| formula | space group | theory | electrons per atom (filled shells, Te 5s) | band centre from the valence band top (filled shells, Te 5s) [eV] | electrons per atom (filled shells, Te 5p) | band centre from the valence band top (filled shells, Te 5p) [eV] |
|---|---|---|---|---|---|---|
| Zn4P6N12Te | I-43m | r²SCAN | 1.8 | -9.90 | 5.1 | -0.91 |